rhombohedral barium manganese iridium oxide Ba₂MnIr₃O₁₂ in R3̄m, no. 166, (101̄1) face, outermost layer 1.5 O (out of 2 O), subsurface 3 O / DFT (r2SCAN) / electron work function: 6.91 eV
YScO3 in Ibca, (101) surface, ending in YO2 over O, from the bulk band edges / DFT (r2SCAN) / electron affinity (EA): 0.89 eV
hexagonal BO₃PSr₃ in P6₃/mmc, no. 194, V_B, optimal growth conditions for forming the defect / r²SCAN with HSE06 band edges (remark: further charges may be stable) / E_form at the VBM (q = +1): 7.94 eV / E_form at the VBM (q = 0): 8.23 eV / E_form at the VBM (q = -1): 8.42 eV / E_form at the VBM (q = -2): 9.55 eV / E_form at the VBM (q = -3): 11.16 eV
triclinic copper tin fluoride CuSnF₆ in P1̄, no. 2, (010) face, outermost layer F, subsurface 2 F, from the bulk band edges / hybrid DFT (HSE06) / electron affinity (EA): 5.89 eV
orthorhombic calcium selenogallate in Fddd, no. 70, Gaᵢ, optimal growth conditions for forming the defect / r²SCAN with HSE06 band edges (remark: further charges may be stable) / E_form at the VBM (q = +3): -0.70 eV / E_form at the VBM (q = +2): -0.14 eV / E_form at the VBM (q = +1): 0.00 eV
La₂Sb₀.₅Bi₀.₅ in I4/mmm, no. 139, random solid solution / r²SCAN+rVV10 / average La–Sb nearest-neighbor distance: 3.39 Å / average La–Bi nearest-neighbor distance: 3.42 Å
tetragonal barium yttrium oxide Ba₃Y₂O₆ in I4/mmm, no. 139, Y_Ba, Wyck. 2a, frac. coords. 0 0 0 / hybrid DFT (HSE06) (remark: further charges may be stable) / (0/+) CTL above the VBM: 3.95 eV / (0/+) CTL below the CBM: 0.04 eV
rhombohedral gold rhodium sulfide AuRhS₂ in R3̄m, no. 166, (112̄0) face, outermost layer AuRhS₂, subsurface AuRhS₂, from the bulk band edges / DFT (r2SCAN) / E_vac − E_VBM: 5.85 eV
orthorhombic magnesium orthovanadate in Cmce, no. 64, neutral v_Mg, lattice site 4a (0 0 0), μ_Mg at the Mg-rich limit / DFT (r2SCAN) / ΔM_tot: 0.0 μB
monoclinic bismuth gallium iridium sulfide BiGaIr₂S₆ in P2₁/m, no. 11, Mg_Ga, optimal growth conditions for forming the defect / r²SCAN with HSE06 band edges / E_form at the VBM (q = 0): 1.41 eV / E_form at the VBM (q = -1): 1.45 eV
CrFe3Al2 in Cmmm, (010) surface, ending in CrFe2Al over CrFe2Al / DFT (r2SCAN) / electron work function: 4.67 eV
monoclinic Ge₄O₉Sn in C2, no. 5, (100) face, outermost layer O, subsurface Ge (out of GeO), O (out of GeO) and O, from the bulk band edges / DFT (r2SCAN) / electron affinity (EA): 3.81 eV
rhombohedral HgIn intermetallic in R3̄m, no. 166, (0001) face, outermost layer In, subsurface Hg / DFT (r2SCAN) / electron work function: 4.01 eV
Ag2Al2TeS3 in C2, S vacancy, site 4c at 0.25 0.29 0.7, in the growth that favours it most / r²SCAN with HSE06 band edges / E_form at the VBM (q = +2): -0.03 eV / E_form at the VBM (q = +1): 1.69 eV / E_form at the VBM (q = 0): 1.61 eV / E_form at the VBM (q = -1): 3.90 eV / E_form at the VBM (q = -2): 6.78 eV
MgZnSi2P4 in I-4, (001) surface, ending in half a plane of MgSi over 2 P / DFT (r2SCAN) / mean specific surface energy: 1.21 J m⁻² / E − E_VBM of occupied surface states: 0.17 eV / empty surface state depth below E_C: 0.35 eV / average tensile surface stress (τ_11 + τ_22)/2: 1.6 N/m
orthorhombic strontium hafnate in Pnma, no. 62, Li_Sr / r²SCAN with HSE06 band edges / (-/0) CTL above the VBM: 0.91 eV / (-/0) CTL below the CBM: 4.95 eV
monoclinic BiIO₃Te in P2₁/c, no. 14, (210) face, outermost layer Bi, subsurface BiTeO₂, from the bulk band edges / hybrid DFT (HSE06) / E_vac − E_VBM: 5.89 eV
ScGdO₃ in Ia3̄, no. 206, random solid solution / DFT (r2SCAN) / average Sc–O nearest-neighbor distance: 2.16 Å / average Gd–O nearest-neighbor distance: 2.30 Å
monoclinic ClNbO₈Pb₂Se₂ in P2₁, no. 4, S_Cl / r²SCAN with HSE06 band edges (remark: further charges may be stable) / (0/3+) CTL above the VBM: 1.46 eV / (0/3+) CTL below the CBM: 2.13 eV / (-/0) CTL above the VBM: 1.51 eV / (-/0) CTL below the CBM: 2.09 eV
orthorhombic ordered Mg₀.₂₅Hg₀.₇₅Te in Pmn2₁, no. 31, (010) face, outermost layer Hg₂Te₂, subsurface MgHgTe₂, from the bulk band edges / r²SCAN+rVV10 / E_vac − E_VBM: 5.37 eV
rhombohedral O₁₂SeY₆ in R3̄, no. 148, C_O, 18f (0.03, 0.23, 0.4) / r²SCAN with HSE06 band edges (remark: further charges may be stable) / (2+/4+) CTL above the VBM: 1.78 eV / (2+/4+) CTL below the CBM: 2.13 eV / (0/2+) CTL above the VBM: 2.12 eV / (0/2+) CTL below the CBM: 1.79 eV
ZrRh₀.₇₅Co₀.₂₅P in Pnma, no. 62, random solid solution / DFT (r2SCAN) / heat of mixing: 10.0 meV per atom / regular solution parameter Ω: 0.160 eV per shared site / crystallographic density D_x: 7.94 g/cc / V/V_Vegard − 1: 0.2 %
Au2O3 in Fdd2, Nd on Au's site / DD-RSH-CAM (remark: 4f levels left out) / (0/+) CTL above the VBM: 1.27 eV / (0/+) CTL below the CBM: 1.82 eV
CdZnSeS in P3m1, (10-12) surface, ending in half a plane of S over Zn, from the bulk band edges / DFT (r2SCAN) / electron affinity (EA): 4.93 eV
rhombohedral B₂CaO₆Sn in R3̄, no. 148 / r²SCAN with HSE06 band edges (remark: only lower bounds) / p-type Fermi-level pinning energy relative to the valence band maximum: 1.26 eV / n-type doping limit (E_CBM − E_F): 0.83 eV
orthorhombic cobalt boride Co₅B₁₆ in Pmma, no. 51, (101) face, outermost layer Co (out of CoB), subsurface 2 B (out of CoB₂), B, Co and B / DFT (r2SCAN) / electron work function: 5.16 eV
InAlTe3 in Cc, Sn on In's site / r²SCAN+rVV10 with HSE06 band edges / (0/+) CTL above the VBM: 0.81 eV / (0/+) CTL below the CBM: 0.79 eV / (-/0) CTL above the VBM: 1.02 eV / (-/0) CTL below the CBM: 0.58 eV
Mn2Al3 in P4132, (110) surface, ending in half a plane of Al over Al / DFT (r2SCAN) / E_surf: 1.49 J m⁻²
cubic Laves phase Fe₂Hf, (100) face, outermost layer half a plane of Hf, subsurface 2 Fe / DFT (r2SCAN) / outward displacement of the outermost Hf atoms relative to the slab centre: -0.22 Å
cubic strontium metasilicate in Pm3̄m, no. 221, (211) face, outermost layer half a plane of O, subsurface SrSiO / DFT (r2SCAN) / outward displacement of the outermost O atoms relative to the slab centre: 0.28 Å
monoclinic rubidium dihydrogen phosphite in P2₁/c, no. 14, (100) face, outermost layer H, subsurface HO, P (out of RbPO), half a plane of O, RbO (out of RbPO), H and O, from the bulk band edges / DFT (r2SCAN) / E_vac − E_VBM: 5.96 eV
MgSi₀.₃₇₅Ge₀.₆₂₅N₂ in Pna2₁, no. 33, random solid solution / DFT (r2SCAN) / average Si–N nearest-neighbor distance: 1.76 Å / average Ge–N nearest-neighbor distance: 1.86 Å